Simulation summary

* adsorbed CH3CNC(CH2)CH2 on θ-CuAl2(101) with mixed Al/Cu termination: RPBE//rev-vdW-DF2 (remark: the same calculation in rev-vdW-DF2 missed its lab check) formation energy relative to CH4(g), NH3(g) and H2(g) 7.17 eV
* step in which adsorbed Co(CO)4 and adsorbed O react to give adsorbed Co(CO)3 and adsorbed CO2 on Co(0001): harmonic transition-state theory on optB88-vdW//rev-vdW-DF2 (remark: the same calculation in rev-vdW-DF2 missed its lab check on barriers; a ligand is bound by another atom than usual; a lower path, on which other bonds change too, may exist; only an estimate, as no saddle converged) log₁₀(k1/s⁻¹), forward step, per site with θ = 1 for each adsorbed reactant, T = 200 °C -9.8, log₁₀(k1/s⁻¹), forward step, per site with θ = 1 for each adsorbed reactant, T = 300 °C -5.8, log₁₀(k1/s⁻¹), forward step, per site with θ = 1 for each adsorbed reactant, T = 400 °C -3.0, log10 of the reverse rate constant in s⁻¹ at 300 °C, per site at unit coverages 0.2